## VFeRh14 [P4/mmm], neutral missing Rh atom (Va_Rh) (site 4 of 5), periodic cell with 32 atoms
DFT (r2SCAN) results
mean outward shift of the defect site's first shell of neighbours: -0.044 Å
largest shift of a host atom: 0.045 Å

## LaAuSTe [Pbcm], neutral missing Au atom (v_Au), periodic cell with 32 atoms
DFT (r2SCAN) results
mean outward shift of the defect site's first shell of neighbours: -0.136 Å
largest shift of a host atom: 0.252 Å

## Sc4IrPd3 [P4/mmm], neutral Ir-on-Sc antisite (next to 4 Ir, 4 Pd and 6 Sc), 32-atom cell
DFT (r2SCAN) results
mean outward shift of the defect site's first shell of neighbours: -0.025 Å
largest shift of a host atom: 0.481 Å

## Mg15Si [P-6m2], neutral missing Mg atom (v_Mg) (site 4 of 5), periodic cell with 48 atoms
DFT (r2SCAN) results
mean outward shift of the defect site's first shell of neighbours: -0.055 Å
largest shift of a host atom: 0.279 Å